NpBr₃ (space group P6₃/m) by r²SCAN+rVV10 and HSE06 => frequency of the strongest IR mode 105 cm⁻¹, intensity of the strongest IR band 218 km/mol, total IR intensity 433 km/mol, maximum polar LO phonon wavenumber 164 cm⁻¹
Mg₆CdZnO₈ (space group P4/mmm), 600 K by DFT (r2SCAN) => a-axis lattice thermal conductivity 5.4 W m-1 K-1, κph ∥ b 5.4 W m-1 K-1, c-axis phonon thermal conductivity kph 3.4 W m-1 K-1